First-principles data

cubic C [Fd3̄m, no. 227], substitutional W (WC), charge state +2, off-center W, free-carrier scattering neglected by r2SCAN + T-matrix and Boltzmann transport (remark: this method missed its lab check on dopants that give free carriers) → n_defect for a 10% reduction in κL at 300 K 7e+17 cm⁻³, n_defect for a 50% reduction in κL at 300 K 1e+19 cm⁻³
zinc-blende InP [F-43m], B on P's site, neutral, 2 unpaired electrons by PBEsol (partly with r2SCAN force constants) + T-matrix and Boltzmann transport (remark: the same calculation in r2SCAN missed its lab check; leaves out scattering by the defect's spin or reorientation; rough, as its electronic state depends on the k-points; sensitive to a small gap between the defect's levels) → n_defect for a 10% reduction in κL at 300 K 3.4e+18 cm⁻³, n_defect for a 50% reduction in κL at 300 K 5.5e+19 cm⁻³
rutile SnO2 [P42/mnm], interstitial Li, charge +1, no free-carrier scattering, averaged over directions by HSE06 (partly with r2SCAN force constants) + T-matrix and Boltzmann transport (remark: the same calculation in r2SCAN missed its lab check on dopants that give free carriers; the defect's scattering is probably a little low) → n_defect for a 10% reduction in κL at 300 K 6e+19 cm⁻³
GaSb-I, Cl-for-Sb substitution (ClSb), defects of charge +2, ignoring scattering from mobile carriers by r2SCAN + T-matrix and Boltzmann transport (remark: this method missed its lab check on dopants that give free carriers; the defect's scattering is probably a little low; rough, as an atom is too loosely held to be harmonic) → n_defect for a 10% reduction in κL at 300 K 5e+17 cm⁻³, n_defect for a 50% reduction in κL at 300 K 1.5e+19 cm⁻³